Simulation summary

Within r²SCAN with spin–orbit coupling, conduction electrons in BeS₅Zn₄ (I4̄m2, No. 119) is found to have a highest power factor over relaxation time (with a coefficient of at least 100 microvolt per K, 900 K) of 17 ×10¹⁰ W/(m K² s).
The 193Ir Mössbauer spectrum of Ca₂Ir₂Pt (Immm, No. 71) was studied in r²SCAN, where its quadrupole splitting (Ir) equals -2.99 mm/s, its field gradient Vzz (Ir) equals -19.3 ×10²¹ V/m² and its field gradient's asymmetry (Ir) equals 0.12.
Within r²SCAN, Ge₂Ir₃SiTi₃ (P6̄2m, No. 189) is found to have a field gradient Vzz (Ir) of -5.03 ×10²¹ V/m² and a field gradient's asymmetry (Ir) of 0.90.
BaO₆PtSb (P312, No. 149) was studied in r²SCAN, where its Curie temperature equals 18 K, its mean field temperature equals 29 K and its Curie Weiss temperature equals 29 K.
Within HSE06 with a spin-orbit shift, GaS on BiTeBr is found to have a theoretical lower sheet's gap of 1.226 eV and a theoretical upper sheet's gap of 3.297 eV.
rock-salt YSb (Fm-3m) was studied in revTPSS, where its formation energy equals -1.27 eV per atom. In experiments on it, the formation enthalpy is -50 kcal/mol (NaCl type).
F substituting for O (F_O) in AgK₅O₂S (P4/mmm, No. 123) (at the chemical potential limit most favorable to the defect) was studied in r²SCAN+rVV10 with HSE06 band edges, where its formation energy with Fermi level at valence band top (charge +1) equals -0.08 eV.
Within r²SCAN, Mg8AgAu2 (Immm) is found to have a field gradient Vzz (Au) of -4.12 ×10²¹ V/m², a field gradient's asymmetry (Au) of 0.56, a quadrupole coupling size (Au) of 54.5 MHz and a highest NQR line (Au) of 28.6 MHz.
Magnéli phase O₇Ti₄ was studied in B3LYP, where its magnetic moment equals 0.09 μB per atom.
Within r²SCAN with HSE06 band edges, S substituting for O (S_O) in O₂Ti-B (Wyckoff position 4i (0.13, 0, 0.5), at the chemical potential limit that most favours the defect) (remark: further charges may be stable) is found to have a formation energy with Fermi level at valence band top (charge +1) of -0.92 eV.
MgPS₂Se (C2/m, No. 12) was studied in r²SCAN+rVV10, where its rms displacement along one axis at 298 K (Mg) equals 0.118 Å, its rms displacement along one axis at 298 K (P) equals 0.093 Å, its rms displacement along one axis at 298 K (Se) equals 0.105 Å and its rms displacement along one axis at 298 K (S) equals 0.107 Å.
Na₂S₆Sn₂Zn (Fdd2, No. 43) was studied in r²SCAN+rVV10, where its rms displacement along one axis at 298 K (Na) equals 0.212 Å, its rms displacement along one axis at 298 K (Zn) equals 0.131 Å, its rms displacement along one axis at 298 K (Sn) equals 0.122 Å and its rms displacement along one axis at 298 K (S) equals 0.137 Å.
Within r²SCAN, Ti(IO3)4 (P-1) is found to have an electron polaron mass of 1.8 m_e.
Vanadium substituting for Mg in Ca₃MgO₄ (Cmmm, No. 65) (at the chemical potential limit most favorable to the defect) was studied in r²SCAN with HSE06 band edges (remark: Its formation energy is below zero at every Fermi level, so either the crystal takes up this defect in bulk, or a competing phase that would limit it isn't listed), where its formation energy with Fermi level at valence band top (charge +3) equals -7.17 eV, its formation energy with Fermi level at valence band top (charge +2) equals -5.74 eV, its formation energy with Fermi level at valence band top (charge +1) equals -3.46 eV and its formation energy with Fermi level at valence band top (charge 0) equals -0.25 eV.
Sc4MnZn (P-1) was studied in r²SCAN, where its nearest neighbours (Sc–Mn) equals 2.83 Å.
Within r²SCAN with HSE06 band edges, Ta on Y's site in M-YTaO4 (C2/c) (in the growth that favours it most) is found to have a formation energy with Fermi level in mid gap of -1.05 eV.
A S interstitial (Sᵢ) in Cd₅OS₄ (I4̄m2, No. 119) was studied in HSE, where its transition level above valence band (+2/+1) equals 0.53 eV, its transition level below conduction band (+2/+1) equals 1.21 eV, its transition level above valence band (+1/0) equals 1.00 eV and its transition level below conduction band (+1/0) equals 0.74 eV.
Within r²SCAN with spin–orbit coupling, Fe₂LaSi (R3̄m, No. 166) is found to have an orbital moments (spins along c, Fe) of 0.039 μB, an orbital moments (spins along c, Si) of -0.003 μB, an orbital moments (spins along a, Fe) of 0.047 μB and an orbital moments (spins along a, Si) of 0.001 μB.
chalcopyrite CuGaTe2 (I-42d) (on the r2SCAN+rVV10 structure) was studied in G0W0@PBE, where its theoretical band gap equals 1.24 eV. Experimentally, it has a band gap of 1.24 eV (300 K, p-type).
Within r²SCAN with HSE06 band edges, an O interstitial (Oᵢ) in BeO₃Zn₂ (Imm2, No. 44) is found to have a transition level above valence band (-1/-2) of 2.96 eV and a transition level below conduction band (-1/-2) of 0.61 eV.
Within r²SCAN with spin–orbit coupling, MnOSeSr (P2₁/m, No. 11) is found to have an orbital moments (spins along [1 0 0.65], Mn) of 0.013 μB and an orbital moments (spins along b, Mn) of 0.009 μB.
RbRuS2 (C2/c) was studied in r²SCAN+rVV10 shifted to the HSE06 gap, where its direct absorption at 589 nm equals 17 per μm.
Within r²SCAN+rVV10, a NaH(100) (Fm3̄m)/AlAsO₄(011̄2) (P3₁21) junction is found to have a work of separation of 1.23 J/m² and an interface dipole of -1.81 eV.
Within r²SCAN+rVV10, a MoO₃/ZrSSe heterobilayer (remark: unreliable, as it has next to no gap) is found to have a spacing of 2.864 Å and an interface dipole of 0.592 eV.
Within r²SCAN, B2 ZrCo (Pm-3m) is found to have a magnetic moment of 0.49 μB per atom.
Within r²SCAN with spin–orbit coupling, NiPt₅ (Cmmm, No. 65) is found to have an orbital moments (spins along a, Ni) of 0.019 μB and an orbital moments (spins along b, Ni) of 0.040 μB.
Within r²SCAN, CuP₂S₆ (C2/c, No. 15) is found to have an elastic constant (C15) of 1.2 GPa.
In substituting for Hf (In_Hf) in amorphous Al₂HfO₅ was studied in HSE (remark: this method failed its lab check; a learned potential made the glass), where its standard deviation over sites of the transition level above valence band (-2/-3) equals 0.48 eV and its standard deviation over sites of the transition level above valence band (-1/-3) equals 0.29 eV.
Within r²SCAN shifted to the HSE06 gap, H₇K₄O₁₈P₄Ru₂ (P2₁/c, No. 14) is found to have a refractive index at 589 nm (perpendicular to the ab plane) of 0.00, a refractive index at 589 nm (along b) of 1.60 and a refractive index at 589 nm (along a) of 1.69.
Within r²SCAN+U, BaCoO₆Os (P312, No. 149) is found to have a rms displacement along one axis at 0 K (Ba) of 0.040 Å, a rms displacement along one axis at 0 K (Co) of 0.036 Å, a rms displacement along one axis at 0 K (Os) of 0.028 Å and a rms displacement along one axis at 0 K (O) of 0.057 Å.
MgZr4Cu (P4/mmm) was studied in r²SCAN, where its width of hyperbolic range equals 0.00 eV.
Within r²SCAN with spin–orbit coupling, Cl₆PdRu (C2/m, No. 12) is found to have an orbital moments (spins along [−0.02 −0.01 1], Ru) of 0.069 μB, an orbital moments (spins along [0 1 0.01], Pd) of 0.004 μB and an orbital moments (spins along [0 1 0.01], Ru) of 0.058 μB.